Simulation summary

When the reaction [C6H6N]* + Ru(tmm)(CO)3 → [C6H6N]Ru(tmm)(CO)2* + CO (Ru(tmm)(CO)3 = tricarbonyl(trimethylenemethane)ruthenium) at a full inhibitor layer of aniline (bound by aniline → C6H6N* + H*; 1.7 per nm²) on pristine amorphous HfO2 (simulation cell cross-section 1.19 nm²) is calculated with r2SCAN+rVV10 (remark: not checked against measurements; one patch of a glass that a learned potential made), the ΔE, separated reactants → adsorbed products is 1.07 eV and the reaction energy to the fully separated products, referenced to the separated reactants is 1.02 eV.